Calculated properties

Formula & Case & Functional & Remark & Result \\
\hline
pristine wurtzite ZnO(10-10) & Mo atom (bonded to 6 F, and to O of the surface) of intact adsorbed MoF6, adsorbed at a surface density of 0.75 × 10¹⁴ per cm² & PBEsol ΔSCF on r2SCAN+rVV10 geometries & not checked against measurements; at best metastable, as a reacted form is lower; a bond of the surface opens; less sure, as electrons probably drifted into a level that the hole pulls down; less sure for a transition metal in a compound & shift in Mo 3d5/2 core ionisation energy relative to molybdenum attached to 6 F in MoF6 gas -4.50 eV \\
adsorbate-free Pt(111) & Mo atom (in F5Mo; bonded to 5 F, and to Pt of the surface) of the adsorbed product of the step MoF6 → MoF5* + F*, adsorbed at a surface density of 0.94 × 10¹⁴ per cm² & r2SCAN ΔSCF on r2SCAN+rVV10 geometries & not checked against measurements; the program warned about the relaxation's electronic state; the product may have lower forms; less sure for a transition metal in a compound & EB(Mo 3d5/2) + Φ(adsorbate-free surface) − EB(Mo 3d5/2 of Mo bonded to 6 F in gas-phase MoF6) -6.60 eV; Mo 3d5/2 binding-energy shift excluding final-state relaxation, with the pre-adsorption surface work function added (reference: Mo bonded to 6 F in gas-phase MoF6) -2.16 eV; final-state (FS) term of the Mo 3d5/2 CLS (ref. Mo bound to 6 F in MoF6 gas, adsorbate-free surface WF added) -4.44 eV \\
bare Ge(100), with buckled dimers (p(2×2)) & Mo atom (bonded to O and 4 Cl) of intact adsorbed MoOCl4, coverage 0.78 per nm² & r2SCAN ΔSCF on r2SCAN+rVV10 geometries & not checked against measurements; at best metastable, as a reacted form is lower; less sure, as electrons probably drifted into a level that the hole pulls down; less sure for a transition metal in a compound & Mo 3d5/2 core-level shift relative to Mo bonded to O and 4 Cl in gas-phase MoOCl4 -5.02 eV; ΔBE_final(Mo 3d5/2) vs. Mo bonded to O and 4 Cl in gas-phase MoOCl4 -2.01 eV \\
AlN(10-10) surface with every topmost Al capped by one NH2 and every topmost N by one H & Mo atom (bonded to 2 O and 2 Cl, and to 2 N of the surface) of intact adsorbed MoO2Cl2, adsorbed at a surface density of 1.08 × 10¹⁴ per cm² & HSE06 ΔSCF on r2SCAN+rVV10 geometries & not checked against measurements; less sure, as electrons probably drifted into a level that the hole pulls down; less sure for a transition metal in a compound & chemical shift of the molybdenum 3d5/2 binding energy relative to Mo with 2 O and 2 Cl neighbours in MoO2Cl2 vapour -3.41 eV \\